DFT results

InGaZnO$_4$ quenched into the amorphous state at 270 K ps⁻¹, H atom (neighbours Ga at 1.58 Å (which has 4 O), Ga at 2.15 Å (4 O), In at 2.24 Å (5 O); nearest O at 2.38 and 2.39 Å) at interstitial H (charge -1; as H on metal; nearest metals Ga at 1.6 Å, Ga at 2.2 Å, In at 2.2 Å, Ga at 2.8 Å and Zn at 3.0 Å) by LAK on r²SCAN geometries (remark: such values missed their lab check, which had only other elements; a learned potential made the glass; usually not the lowest form at this charge) => ²H quadrupole coupling constant C_Q 0.072 MHz, EFG asymmetry parameter η 0.35